Computed values

LAK + a wind-force scattering model gives the hop of a single Ta impurity into an adjacent Rh vacancy in cubic Rh (No. 225) (2.69 Å jump with fractional vector 0, 0.5, 0.5) (remark: the same calculation in r2SCAN missed its lab check; its sign is often wrong in transition metals) an electromigration wind-force coefficient K, Z*_wind × ρ, with j parallel to the jump vector (negative = force in the direction of electron flow) of 88 micro-ohm cm. PBEsol + a wind-force scattering model predicts that the jump of one solute Co atom into a neighboring Cu vacancy in Cu (Fm-3m) (2.53 Å jump with fractional vector 0, 0.5, 0.5) (remark: the same calculation in r2SCAN missed its lab check; the saddle point is unconfirmed; the functionals differ widely) has an electromigration wind-force coefficient K, Z*_wind × ρ, with j parallel to the jump vector (negative = force in the direction of electron flow) of -461 micro-ohm cm.